{"formula": "the reaction AlClF* → AlCl* + F* on Al-terminated RuAl(100)", "xc": "rev-vdW-DF2", "Al–F distance in the transition state, breaking bond [Å]": 3.52, "magnitude of the imaginary frequency at the transition state in the rigid-slab approximation [1/cm]": 60, "Q_ads^TS (Bader, net) [e]": -1.38, "ZPE correction to the forward barrier [eV]": -0.02}
{"formula": "AlClF₂* dissociation to AlClF* + F* on the CoAl(110) surface exposing both Al and Co", "xc": "rev-vdW-DF2", "Al–F distance in the transition state, breaking bond [Å]": 2.61, "magnitude of the imaginary frequency at the transition state in the rigid-slab approximation [1/cm]": 137, "Q_ads^TS (Bader, net) [e]": -0.54, "ZPE correction to the forward barrier [eV]": -0.02}